Calculated properties

compound; space group; system; theory; displacement of Au from the lattice site [Å]
indium gallium zinc oxide; R3m; Au-on-In substitution, ordered model, charge q = 0; r2SCAN meta-GGA; 0.02